Simulation summary

When CaPd₂Sn [C2/m, #12] is calculated with HSE06, the computed energy gap is 0.00 eV.
When Rb2SrSnPbSe4 [Cm] is calculated with PBEsol, the computed energy gap is 0.83 eV.
When Mg2ScIn [P4/mmm] is calculated with HSE06, the computed energy gap is 0.00 eV.
We ran r2SCAN+rVV10 on Pt3Cd [Pm-3m] and found that its computed energy gap is 0.00 eV.
We ran HSE06 on Cs₂CdSnI₆ [Fm3̄m, #225] and found that its computed energy gap is 1.15 eV.
When Sr₄GeSn [R3̄m, #166] is calculated with HSE06, the computed energy gap is 0.81 eV.
When rutile GeO2 [P42/mnm] is calculated with HSE06, the computed energy gap is 3.69 eV. In the lab, GeO2 (P42/mnm) shows an optical gap of 5.35 eV (rutile, direct-allowed transition).
When Mn₂CoAl [F4̄3m, #216] ([110], [001] shear strain component = +4.5%) is calculated with r2SCAN+rVV10, the computed energy gap is 0.00 eV.